Computed values

| formula | system | theory | calculated direct gap Eg,dir [eV] |
|---|---|---|---|
| As2SeTe2 | sheet, on the lattice of Sb2SeTe2 | HSEsol | 1.271 |